First-principles data

With r²SCAN+rVV10, we obtain for Po3Se4 [R-3m] a compression modulus of 46 GPa.
Calculations on rhombohedral Sn$_{2}$SbTe$_{2}$ [#160] with DFT (r2SCAN) yield a compression modulus of 29 GPa.